DFT results

Within MACE-MPA-0 (machine-learned potential), AgHfPd<sub>2</sub> in #123 is found to have a mean atomic volume of 17.3 Å³/atom.
Within r²SCAN, CaZn3SeTe3 in R3m is found to have a lattice parameter a of 4.382 Å, a lattice constant c of 43.70 Å, a mass per unit volume of 4.784 g/cm3, a mean NN distance of 2.621 Å, a shortest Te–neighbor distance in the first coordination shell of 2.645 Å and a maximum distance from Te to its first-shell neighbors of 2.682 Å.
Within r2SCAN+rVV10, HfTaNi4Si4 in Cmmm (at 10 GPa) is found to have a mean atomic volume of 12.3 Å³/atom.
Ca<sub>4</sub>NBiTe in #63 was studied in r²SCAN, where its hole effective mass (harmonic mean over directions) equals 0.272 mₑ.
Co<sub>2</sub>NiCu<sub>3</sub>Sn<sub>6</sub> in #148 (at 8 GPa) was studied in DFT-LDA, where its calculated energy gap equals 0.00 eV.
AlTe in #160 (at 2 GPa) was studied in PBEsol+D3(BJ), where its mean atomic volume equals 27.3 Å³/atom.
Within r²SCAN, Pb<sub>3</sub>HgSTe<sub>3</sub> in #6 is found to have an electron effective mass m* of 0.47 mₑ.
Within DFT-LDA, SnGe<sub>3</sub>S<sub>8</sub> in #81 (remark: doubtful: it includes the strain energy of another functional's geometry) is found to have a ΔE<sub>f</sub> of -0.40 eV/atom.
VRe<sub>2</sub> in #139 was studied in r²SCAN, where its ΔE<sub>f</sub> equals -0.25 eV/atom.
Within M06-SX, Ge3Si in P-4m2 (at 4 GPa) is found to have a calculated minimum direct band gap of 1.154 eV.
Within optB88-vdW, BaNiF<sub>6</sub> in #166 (+2% uniaxial strain along [1-100]) is found to have a calculated minimum direct band gap of 1.576 eV.
Experiment gives Cu2HgSnSe4 (I-42m) a band gap of 0.17 eV (tetragonal). Within HSE, stannite Cu2HgSnSe4 in I-42m is found to have a calculated energy gap of 0.34 eV.